ZrPdAs in P31m, Nb substitutional on Zr, site fraction 1/9 by r²SCAN-L -> substitution energy E_sub 1.47 eV
NbAu₂ in P6/mmm, Sc substitutional on Nb, site fraction 1/9 by HSE12s -> electronic DOS in a window of about ±0.4 eV centered on the Fermi energy 0.272 states/eV per atom
La₂FeAlO₆ (1 0 0) in I4/m, 5.4 Å slab by HISS (remark: not the ground state) -> calculated band gap 4.36 eV
Mg4Pt2PdAu in R-3m, (10-10) surface, 5.2 Å film by GGA-PBEsol -> electronic DOS in a window of about ±0.2 eV centered on the Fermi energy 0.340 states/eV per atom
SrAg6F8 in R-3, H substituting for F (7-fold site), 1 in 16 by GGA-PBEsol -> lattice constant a 8.993 angstrom, unit-cell edge length c 9.522 angstrom, avg. dopant–NN distance (7 neighbors) 2.449 angstrom, atomic volume change ΔΩ/Ω_0 -2.914 %
CrCo3S4 in P-43m by GGA-PBEsol -> cell volume per atom 16.0 Å^3/atom
CoCu₃Al₆ in P3m1, Zn substitutional on Al (site 6 of 6), site fraction 1/18 by WC -> electronic DOS in a window of about ±0.4 eV centered on the Fermi energy 0.210 states/eV per atom
Pt₇Cu₂ in P3̄1m by GGA-PBEsol -> formation energy -0.08 eV per atom